DFT results

In2PbSe2Te2 [I-4m2, No. 119] by WC (remark: doubtful: the average over energy may be far from the value at the Fermi level itself, and can even change the other way) → electronic density of states near the Fermi level (within about 0.2 eV) 0.394 states/eV per atom
Pt3Se4 [R-3m, No. 166], at 1 GPa by LAK → electronic density of states near the Fermi level (within about 0.2 eV) 0.299 states/eV per atom
Zr2Ti2O [P4/mmm, No. 123], +1.6% biaxial strain in the (110) plane, other dimensions held by r²SCAN → avg. NN distance rNN 2.357 Å, shortest Zr–neighbor distance in the first coordination shell 2.279 Å, longest Zr–X distance (X = first-shell neighbor) 2.279 Å
KO [Cmce, No. 64], +0.75% uniaxial strain along [100] by DFT-LDA → me* 0.95 m_e
HfBaAsPO8 [Cm, No. 8], +2.4% biaxial strain in the (100) plane by HSE → calculated minimum direct energy gap 6.352 eV, mean biaxial stress (tension positive) 3.309 GPa
C5H10CdN4O4S2 [P212121, No. 19], at 2 GPa by CHGNet 0.3.0+D3(BJ) (machine-learned potential) (remark: without LO-TO splitting) → highest optical phonon frequency at Γ 3305 1/cm
PbSiGe2 [Amm2, No. 38] by r²SCAN → mean atomic volume 26 Å³/atom
GeCl2F [I4/mmm] by AM05 → heat of formation -1.1 eV per atom